At the r²SCAN+rVV10 level, the reaction SiHCl3(g) → SiCl3* + H* (dissociative adsorption) at two neighbouring rebonded atoms at a step's foot (bare Si and bare Si) on clean, stepped (001) surface of silicon (2×1, SB steps, rebonded edge) (4.73 nm² supercell) (remark: a structure isn't fully relaxed; the steps were kept buckled, though a level form with spins is lower in some methods) shows a length of the new Si-Si bond in the product of 2.32 Å and a length of the new H-Si bond in the product of 1.49 Å.